First-principles data

formula & symmetry & functional & min. optical phonon freq. at Γ (imag. as negative) [cm-1] \\
\hline
HfSiC2 & P3m1 & PET-OMat-S (machine-learned potential) & 38.15 \\
Cd₃GaN & Pm3̄m, no. 221 & DFT-r2SCAN & -42.51 \\